Calculations on Zn7S6Se (Cm, no. 8) with revM11 yield a calculated widest band gap in the vicinity of the Fermi level of 7.980 eV and a calculated electronic gap between occupied and empty levels of 7.980 eV. With PET-OMat-S (machine-learned potential), we obtain for ZnIn2Se2S2 (Cmm2) a mean atomic volume of 26.5 A^3/atom.